First-principles data

| Formula | Space group | System | Functional | Remark | Result |
|---|---|---|---|---|---|
| hcp Ru (10-13)[1-210] symmetric tilt grain boundary containing W | - | substituting for Ru 2.3 Å from the boundary plane, one solute atom per 0.67 nm² | r2SCAN | this method missed its lab check | segregation energy ΔE$_{seg}$ from a bulk Ru substitutional site (negative if bound) -0.09 eV |
| gas-phase dissociation InMe3(OMe2)⁻ (in loosely held pieces) → InMe2(OMe2)⁻ (as loosely held pieces) + CH3 | - | - | ωB97M-V//ωB97X-D3(BJ) | not checked against measurements; the ion is at best metastable; a dipole-bound anion wouldn't show in this basis | ΔE of dissociation at 0 K 1.71 eV |
| gas-phase dissociative electron attachment e⁻ + GeMe3(OSiH3) → GeMe3⁻ + SiH3O | - | - | ωB97M-V//ωB97X-D3(BJ) | not checked against measurements | thermodynamic energy threshold E$_{thr}$ at 0 K 3.57 eV |
| amorphous SiOCN with 11% H (modelled as Si40O40N18C10H14) | - | one He atom, at one cell's bottleneck, in a ring of 9 Si, 1 C, 3 N and 5 O atoms, centred 2.14 Å from the nearest atom of the undisturbed glass, closest contact He to H 2.19 Å, at the transition state | r2SCAN+rVV10 | the glass is a bond-switching model | Bader atomic charge Q(He) -0.02 e; greatest distance moved by any atom of the glass 0.54 Å; strain energy of the glass network 0.09 eV |
| amorphous Al2O3 with 7.2 OH per nm² | - | reaction [C4H12NSi]* + Mo(cht)(CO)3 → [C4H12NSi]Mo(cht)(CO)2* + CO (Mo(cht)(CO)3 = tricarbonyl(cycloheptatriene)molybdenum) at a full inhibitor layer of bis(dimethylamino)dimethylsilane (bound by SiMe2(NMe2)2 + H* → SiC4H12N* + C2H7N; 1.8 per nm²), 1.11 nm² cell, gas at 10 Pa | transition-state theory on r2SCAN+rVV10 | not checked against measurements; a spectator ligand has slipped on or left its metal; an unconfirmed saddle; one patch of a glass that a learned potential made; the slab has a lower form; with estimated vibrations | log10(net TOF / s⁻¹) at 150 °C, without competing reactions -16.5; log10(net TOF / s⁻¹) at 250 °C, without competing reactions -13.7; log10(net TOF / s⁻¹) at 350 °C, without competing reactions -11.9 |
| e + SiH → Si+ + H- + e (ion-pair production, gas phase) | - | - | B2GP-PLYP-D3(BJ)//ωB97X-D3(BJ) | not checked against measurements | thermodynamic energy threshold E$_{thr}$ at 0 K 10.48 eV |
| Ti$_2$PbC MAX phase | - | r2SCAN structure | PBEsol + Boltzmann transport with a constant mean free path | not checked against measurements | three-axis average of the transverse orbital MR at a field-mean free path product of 100 T nm 1.1 %; three-axis average of the transverse orbital MR at a field-mean free path product of 1000 T nm 34 %; orbital Δρ/ρ (B ∥ I, three-axis average, Bℓ = 100 T nm) 0.61 %; orbital Δρ/ρ (B ∥ I, three-axis average, Bℓ = 1000 T nm) 9.6 % |
| 2H-WSe$_2$ | - | Cl substituting for Se paired with N substituting for Se, 2H polytype, at the measured lattice, charge 0, atom: Cl with 3 W at 2.54 to 2.55 Å, 1 N at 2.76 Å and 6 Se at 3.27 to 3.28 Å, part of the defect | PBEsol ΔSCF on r2SCAN geometries | such values missed their lab check, which had only other elements | ΔE$_B$(Cl 2p) relative to Cl_Se (q = +1) -1.05 eV |
| amorphous InGaZnO_x (In/Ga/Zn molar ratio 2/1/2) | - | Zn atom (bonded to 4 O; 2.88 Å from the defect) at an O vacancy (charge +2; the missing O was bonded to 2 In and 2 Zn; nearest metals Zn at 1.8 Å, In at 2.3 Å, Zn at 2.9 Å, In at 2.9 Å and Zn at 3.2 Å) | LAK on r2SCAN geometries | such values missed their lab check; a learned potential made the glass | nuclear quadrupole coupling constant C_Q of ⁶⁷Zn -14.5 MHz |
| cross-layer V_S–O_S complex in freestanding single-layer 2H-MoS$_2$ | - | - | r2SCAN+rVV10 | a lower bound, as the guest's own compounds aren't counted; not checked against measurements | formation energy of the neutral defect under Mo-rich conditions, with μ_O referenced to O$_2$ gas -1.24 eV; formation energy of the neutral defect under S-rich conditions, with μ_O referenced to O$_2$ gas 1.54 eV |
| Si(100)-(2×1), with one H on each dimer atom | - | reaction Si-H* + BuPO3H2 → Si-O2P(OH)Bu* + H2 (BuPO3H2 = butylphosphonic acid), 1.18 nm² cell | optB88-vdW//r2SCAN+rVV10 | r2SCAN+rVV10 missed its lab check on barriers | activation energy E$_a$ referenced to the adsorbed state 0.88 eV; TS energy relative to separated reactants 0.04 eV |
| OH/NH-covered β-Si$_3$N$_4$(0001), with 6.0 OH nm⁻² and 6.0 NH nm⁻² | - | reaction O-H* + SiMe3(NMe2) → O-SiMe3* + HNMe2 (SiMe3(NMe2) = (dimethylamino)trimethylsilane), 1.50 nm² cell | r2SCAN+rVV10 | not checked against measurements; the slab has a lower form | final-state energy with products adsorbed, relative to reactants at infinite separation -1.50 eV; overall reaction energy, separated reactants to separated products -0.99 eV; reaction energy for desorption of the gaseous product 0.51 eV |
| HfCp(NMe2)3 adsorbed on fluorinated monoclinic HfO2(-111), with 18.3 F per nm² | - | coverage 0.76 per nm², intact | rev-vdW-DF2//r2SCAN+rVV10 | not checked against measurements; the surface is metastable, as it has a lower form; a bond of the surface opens | ΔE$_{ads}$ (negative means binding) -1.72 eV |
| AlAs | F-43m | shear displacement of 1/2[1-10] across the (111) slip plane, in the shuffle set, under 2% tensile biaxial strain in the plane | r2SCAN | not checked against measurements | unstable stacking energy, atoms relaxed laterally as well as along the fault normal 1203 mJ/m²; normalized displacement at the GSFE curve maximum, with sideways relaxation also allowed 0.5 |
| ML MoS$_2$ atop polar ML CuGaP$_2$Se$_6$ | - | 2×2 on 1×1 cells, the polar layer strained to fit, the polar layer's dipole away from MoS2, which lies on its side without the Cu | rev-vdW-DF2 | not checked against measurements | interlayer binding energy per unit area 17.56 meV/Å^2; interlayer separation measured between the facing planes of atoms 3.340 Å; electrostatic potential offset of the upper vacuum from the lower vacuum -0.409 V |
| a-InZnO (In:Zn = 2:1) | - | O atom (of a hydroxyl; neighbours Zn at 2.05 Å (which has 4 O), In at 2.21 Å (6 O), Zn at 2.30 Å (5 O); H at 0.996 Å; 1.0 Å from the defect) at interstitial H (charge +1; as a hydroxyl; nearest metals Zn at 2.4 Å, In at 2.7 Å, In at 2.7 Å, Zn at 2.8 Å and In at 2.9 Å) | r2SCAN ΔSCF | a learned potential made the glass; includes a lasting rearrangement of the glass; without the cell's charged background, about 0.2 eV higher per unit of positive charge | O 1s core-level binding energy shift relative to the O average in the defect-free film 1.32 eV |
| gaseous BCl(AsH3) | - | name: (arsine)chloroboron | binary-encounter-Bethe (BEB) theory on Hartree-Fock orbitals with an ωB97M-V threshold | not checked against measurements | peak total electron-impact ionisation cross-section 10.4 Å²; position of the maximum in the electron ionisation cross-section 62 eV |
| pre-reaction complex of the gas-phase ligand exchange Al(CH$_3$)$_2$Cl + SiH$_2$Cl$_2$ → Al(CH$_3$)Cl$_2$ + SiH$_2$ClCH$_3$ | - | singlet | ωB97X-D3(BJ) | - | interatomic distance R(Al-C) for the bond cleaved during the reaction 1.94 Å; Mayer bond order for the aluminum–carbon bond that undergoes cleavage in the reaction 1.10; interatomic distance R(Si-Cl) for the bond cleaved during the reaction 2.10 Å; Mayer bond order for the silicon–chlorine bond that undergoes cleavage in the reaction 0.97; Al-Cl internuclear distance for the bond formed in going from reactants to products 2.55 Å; Mayer bond order (MBO) of the Al–Cl bond created during the reaction 0.32 |
| amorphous InGaZnO_x (In/Ga/Zn molar ratio 4/2/3) | - | O atom (bonded to 3 In and 1 Ga at 1.86 to 2.28 Å), defect-free, quenched sample 4 | r2SCAN | such values missed their lab check; a learned potential made the glass | ¹⁷O quadrupolar coupling constant C_Q 2.64 MHz; quadrupolar asymmetry parameter η$_Q$ 0.57 |
| B–F bond scission in adsorbed BF on Mo(321) with a B precoverage of 23.4 × 10^14 cm⁻² | - | 1.11 nm² cell | r2SCAN+rVV10//rev-vdW-DF2 | the same calculation in rev-vdW-DF2 missed its lab check on clean surfaces' barriers; the surface itself rearranges; the layer rearranges into a lower form than its reference; the layer has a lower arrangement that the search missed | reverse barrier height, E$_b$,rev, from products at infinite separation on the surface 0.58 eV |
| vacuum-separated ZrO$_2$ (110) slab containing 6 cation planes and constructed from the tetragonal structure (space group P42/nmc) | - | indexed on a 3.6 × 3.6 × 5.2 Å cell, with 3 H2O taken up on each face per 26 Å² cell | r2SCAN+rVV10 | not checked against measurements | mean bond distance from surface OH to its 2 neighbouring cations 2.22 Å; mean QTAIM charge of surface OH with 2 nearest-neighbour cations -0.68 e; mean Bader charge on H$_2$O at the surface with no bonds to cations -0.01 e |
| silicon-rich amorphous SiN:H containing 13 at.% hydrogen (modeled as Si$_{52}$N$_{56}$H$_{16}$) | - | reaction Si-N + HF → Si-F + H-N of one molecule with one Si-N bond, at one 1.78 Å bond picked for a low transition state, with the attacked Si bonded to 3 N and 1 Si, and the leaving N to 3 Si at angles of 103° and 113° to the bond | PBE0-D3(BJ) on r2SCAN+rVV10 geometries | the glass is a bond-switching model; the attacked bond doesn't fully break | calculated gamma-point energy gap of the simulation cell at the TS geometry 3.98 eV; calculated product-state energy gap of the cell at the Gamma point 3.97 eV |
| cleavage of the GaI$_2$–I bond in gas-phase GaI$_3$ | - | - | ωB97M-V//ωB97X-D3(BJ) | not checked against measurements | BDE at 0 K 2.68 eV |
| α-quartz SiO$_2$ | - | interstitial Si, charge +3, spin 1/2, about C1 symmetry, nucleus: Si with 4 O at 1.58 to 1.79 Å, part of the defect, 3.64 Å from the atom with the most spin | r2SCAN on HSE06 geometries | this charge is never the stable one | Voronoi spin population of the atom 0.006 electrons |
| MgO/CaO superlattice (rock salt, (001) orientation) | - | 3 and 1 cation planes in turn, stress-free | LDA | not checked against measurements | energy relative to 0.75 rock-salt MgO + 0.25 rock-salt CaO 210.7 meV per formula unit |
| amorphous In-Ga oxide (In:Ga = 1:1) | - | 14 non-hydroxyl O atoms (those within 4 Å of the defect) at interstitial H (charge +1; as a hydroxyl; nearest metals In at 2.7 Å, In at 2.7 Å, In at 2.9 Å, Ga at 2.9 Å and In at 3.0 Å) | r2SCAN | not checked against measurements; a learned potential made the glass; without the cell's charged background, about 0.2 eV higher per unit of positive charge | mean initial-state chemical shift in O 1s binding energy with respect to the same sites in the defect-free host 0.01 eV |
| cleavage of the Co(CO)(NO)(N$_2$)–CO bond in gas-phase Co(CO)$_2$(NO)(N$_2$) | - | - | r2SCAN-D4//ωB97X-D3(BJ) | not checked against measurements | BDE at 0 K 1.75 eV |
| D022 VNi$_3$ | - | r2SCAN structure | r2SCAN + Boltzmann transport with a constant relaxation time | this method missed its lab check on Hall coefficients for a constant mean free path; a component's sign depends on the scattering that is assumed | low-field ordinary Hall constant at 295 K for a field applied along the a direction (positive if hole-like) 1.41 ×10⁻¹⁰ m³/C; 295 K low-field ordinary Hall coefficient (B along c, electrons negative, holes positive) 4.40 ×10⁻¹⁰ m³/C; orientationally averaged weak-field ordinary Hall coefficient at 295 K 2.40 ×10⁻¹⁰ m³/C |
| gaseous WO(NMe2)⁻ | - | triplet, anion of: (dimethylamido)oxotungsten | ωB97X-D3(BJ) | a ground state's spin is unsure | Hirshfeld charge on W -0.16 e; Hirshfeld charge on O -0.49 e; partial charge of the N(CH₃)₂ ligand by Hirshfeld partitioning -0.35 e; Hirshfeld spin population on the W atom 1.99; Hirshfeld spin population on the O atom -0.02; Hirshfeld spin on the dimethylamide ligand 0.03 |
| reaction Co(CH3CH(CH3)NCHCHNC(CH3)CH3)(iPr-dad)* → Co(iPr-dad)* + CH3CH(CH3)NCHCHNC(CH3)CH3* on Al/Co-terminated CoAl(110) | - | iPr-dad: 1,4-diisopropyl-1,4-diazabutadiene | RPBE//rev-vdW-DF2 | this method puts whole depositions too far uphill; the program warned about an electronic state | reaction energy for separately adsorbed reactants and products -0.65 eV |
| CHCC(C)CHCHC* → CHCCCHCHC* + C* on Ir(211) | - | - | harmonic transition-state theory on optB88-vdW//rev-vdW-DF2 | the same calculation in rev-vdW-DF2 missed its lab check on barriers; a much lower path may exist | log10(k$_f$/s⁻¹) at 200 °C -5.2; log10(k$_f$/s⁻¹) at 300 °C -2.0; log10(k$_f$/s⁻¹) at 400 °C 0.3; base-10 logarithm of the per-site reverse rate constant in s⁻¹ at 300 °C and unit coverages -3.0 |
| HfCl$_3$(CO)⁺ + Cl + 2e⁻ channel in electron ionization of gaseous HfCl$_4$(CO) | - | - | B2GP-PLYP-D3(BJ)//ωB97X-D3(BJ) | not checked against measurements | thermodynamic energy threshold E$_{thr}$ at 0 K 11.80 eV |